Computed values

With DFT-r2SCAN, we obtain for half-Heusler ScPdBi (F-43m, No. 216) a mean atomic volume of 22.6 A^3/atom.
Calculations on Tl5I3Br2 (C2/m, No. 12) with r²SCAN+rVV10 yield a mean atomic volume of 39.3 A^3/atom.
Calculations on C40H24N6O8Zn2 (P-1, No. 2) with r²SCAN+rVV10 yield a mean atomic volume of 9.7 A^3/atom.
With r²SCAN+rVV10, we obtain for Cs2CeAsS3Cl2 (Pnma, No. 62) a mean atomic volume of 30.2 A^3/atom.
Calculations on Zr2Ti3Ni4 (P2_1/c, No. 14) with DFT-r2SCAN yield a mean atomic volume of 15.4 A^3/atom.
Calculations on NiRuAl2 (P4/mmm, No. 123) with DFT-r2SCAN yield a mean atomic volume of 12.5 A^3/atom.
Calculations on Na3PdSc3O8 (R-3m, No. 166) with DFT-r2SCAN yield a mean atomic volume of 12.2 A^3/atom.
With DFT-r2SCAN, we obtain for YAgW2O8 (P2/c) a mean atomic volume of 12.7 A^3/atom.